LDA run on Al2CS [P3m1], Sn substituting for Al (4-fold site), 1 in 18 (remark: doubtful: the moment doesn't fit the electron count, so bands are partly filled on this k-mesh) finished: net spin magnetisation per cell = 0.556 μ_B, highest spin magnetic moment among all atomic sites = 0.155 μ_B
SevenNet-l3i5 (machine-learned potential) run on HfZr2N3 [I4/mmm] finished: enthalpy of formation = -1.75 eV per atom
PBEsol run on GaAl2P3 [I-4m2] finished: static k value = 11.2
LDA run on AlB2P3 [Cmc21], (110) surface, 5.2 Å film (remark: doubtful: it includes the strain energy of another functional's geometry) finished: surface energy = 1.39 J/m^2